Formula & Symmetry & Case & Theory & Remark & Result \\
\hline
monoclinic Mg$_{2}$Ge$_{3}$O$_{8}$ & C2/m, #12 & temperature: 300 & Boltzmann equation in the hybrid HSE06 & - & mean phonon thermal conductivity at 300 K from Boltzmann transport with the HSE06 hybrid functional 18.74 W/m·K; smallest eigenvalue of κ$_{lat}$ (HSE06, phonon BTE, T = 300 K) 14.09 W/m·K; ratio of largest to smallest principal lattice thermal conductivity at 300 K from the phonon Boltzmann equation at the HSE06 level 1.71; average phonon linewidth-to-frequency ratio at 300 K from the Boltzmann transport equation with HSE06 1.44 %; coherence fraction κ$_{C}$/κ$_{L}$ at 300 K (HSE06, BTE) 2.63 % \\
Hf2CdN & P63/mmc & - & r²SCAN & - & enthalpy of formation -1.02 eV per atom \\
tetragonal AgZn$_{2}$InTe$_{4}$ & I$\bar{4}$, #82 & - & HSE & - & magnetic moment per atom 0.00 μB per atom \\
SnH6S2Cl6 & P213 & (211) surface & r2SCAN+rVV10 & perhaps lowered by a distortion & surface energy 0.17 J/m2 \\
L12 LuGa$_{3}$ & - & (110) surface & r²SCAN & - & work function 4.10 eV \\
Cu3InTe4 & P-4m2 & (111) surface & r2SCAN+rVV10 & - & surface energy 0.48 J/m2 \\
tetragonal Mg$_{2}$Ga$_{5}$ & I4/mmm, #139 & - & r²SCAN & - & magnetic moment per atom 0.00 μB per atom \\
Ag2Zn7 & Cmcm & - & r²SCAN & - & shear modulus of elasticity 51 GPa; Young modulus 130 GPa \\
orthorhombic MgGeN$_{2}$ & Pna2$_{1}$, #33 & temperature: 500 & Boltzmann equation in the hybrid HSE06 & - & mean phonon thermal conductivity at 500 K from Boltzmann transport with the HSE06 hybrid functional 35.58 W/m·K; smallest eigenvalue of κ$_{lat}$ (HSE06, phonon BTE, T = 500 K) 34.07 W/m·K; ratio of largest to smallest principal lattice thermal conductivity at 500 K from the phonon Boltzmann equation at the HSE06 level 1.09; average phonon linewidth-to-frequency ratio at 500 K from the Boltzmann transport equation with HSE06 0.78 %; coherence fraction κ$_{C}$/κ$_{L}$ at 500 K (HSE06, BTE) 1.14 % \\
Y6WO12 & R-3 & - & Meep, on r2SCAN with the gap of HSE06 & - & polarization extinction ratio (PER) of the wire grid at 193 nm 13.2 dB; wire-grid transmittance T at λ = 193 nm 47 % \\
Nd2Co3Al9 & Cmcm & - & GGA-PBEsol & - & bulk modulus K 114 GPa \\
hexagonal Al$_{4}$Te$_{3}$S & P6$_{3}$mc, #186 & - & MPB, on r2SCAN+rVV10 with the gap of HSE06 & - & smallest centre-to-centre separation of a waveguide pair at λ = 1550 nm 1384 nm \\